Calculated properties

* Bi2O2(C4O4) (C2/m): HSE06+D3 direction-averaged LTC in the isotopically pure limit at 300 K (phonon BTE at the HSE06 level) 2.40 W/m-K